Calculated properties

r2SCAN, for its lowest face predicts that trigonal ScTi₂N₃ [P3̄m1] has a specific surface energy of 1.46 J/m^2 and a Φ of 2.48 eV.

DFT (PBEsol) gives epsilon-Cu3Sn [Pmmn] a net magnetization of 0.00 μ_B/atom.